At the DFT-r2SCAN level, a sodium substitutional on scandium in monoclinic ScAl₇N₈ (scandium aluminum nitride) (No. 8) (chemically ordered alloy) (remark: this charge state isn't settled) shows a d_min(Na–N), q = +4 of 2.30 Å, a Na dopant offset from the lattice site at q = +4 of 1.30 Å, a d_min(Na–N), q = -1 of 2.14 Å and a Na dopant offset from the lattice site at q = -1 of 0.06 Å.

At the DFT-r2SCAN level, sodium incorporated on the boron sublattice (Na_B) in monoclinic Al7BN8 (#8) (alloy with ordered site occupancies) (remark: this charge state isn't settled) shows a d_min(Na–N), q = +1 of 2.24 Å and a Na dopant offset from the lattice site at q = +1 of 0.19 Å.

According to DD-RSH-CAM, sodium incorporated on the gallium sublattice (Na_Ga) in monoclinic ordered Ga0.125Al0.875N (#8) (alloy with ordered site occupancies) (remark: this charge state isn't settled) has a d_min(Na–N), q = +1 of 2.19 Å, a Na dopant offset from the lattice site at q = +1 of 0.11 Å, a d_min(Na–N), q = -1 of 2.15 Å, a Na dopant offset from the lattice site at q = -1 of 0.03 Å, a d_min(Na–N), q = -2 of 2.16 Å and a Na dopant offset from the lattice site at q = -2 of 0.01 Å.

According to DFT-HSE06, sodium at an interstitial site (Na_i) in orthorhombic Si2CN4 (#41) (remark: this charge state isn't settled) has a d_min(Na–N), q = -1 of 2.32 Å.

According to DFT-HSE06, sodium incorporated on the gallium sublattice (Na_Ga) in hexagonal GaN has a d_min(Na–N), q = -2 of 2.16 Å and a Na dopant offset from the lattice site at q = -2 of 0.00 Å.